DFT results

GW (G0W0 from PBE) predicts that BaSrZr2O6 [Pmm2] (+1.5% biaxial strain in the (001) plane) has a theoretical minimum direct band gap of 4.866 eV.